Simulation summary

reaction Ru(C6H6)(chd)* + O* → Ru(cyclo[CCHCHCHCHCH])(chd)* + OH* on Ru(10-15), chd: 1,3-cyclohexadiene by optB88-vdW//rev-vdW-DF2 (remark: the same calculation in rev-vdW-DF2 missed its lab check) -> reaction barrier referenced to the separately adsorbed reactants 1.22 eV
reaction Ir(cod)(Cp)* + O* → Ir(Cp)* + cyclo[CH(O)CH2CH2CHCHCH2CH2CH]* on Ir(111), cod: 1,5-cyclooctadiene by RPBE//rev-vdW-DF2 (remark: the path may rise further; only an estimate, as no saddle converged; the top lies below the separated reactants or products) -> reaction barrier referenced to the separately adsorbed reactants -0.04 eV
reaction Mo((CH3)3CN)2Cl2* + Zn(C2H5)* → Mo((CH3)3CN)2Cl* + Zn(C2H5)Cl* on Mo(110) by r2SCAN+rVV10//rev-vdW-DF2 (remark: the same calculation in rev-vdW-DF2 missed its lab check; the barrier may be far too high, as the path may not begin at the reactant's lowest pose; only an estimate, as no saddle converged; a reactant or product has no intact minimum) -> reaction barrier referenced to the separately adsorbed reactants 0.54 eV
Al(CH3CH(CH2)CH3)2* + TiBr4* → Al(CH3CH(CH2)CH3)2Br* + TiBr3* on the Al-terminated Al3Ti(110) surface by rev-vdW-DF2 (remark: this method missed its lab check; the program warned about an electronic state; close to its periodic image, so may depend on the cell's size; further bonds break past the saddle) -> reaction barrier referenced to the separately adsorbed reactants 0.51 eV
conversion of adsorbed Rh(CH3)(PF3)2 and adsorbed hydrogen into adsorbed Rh(PF3)2 and adsorbed CH4 on Rh(211) by rev-vdW-DF2 (remark: this method missed its lab check; the barrier may be far too high, as the path may not begin at the reactant's lowest pose) -> reaction barrier referenced to the separately adsorbed reactants 0.92 eV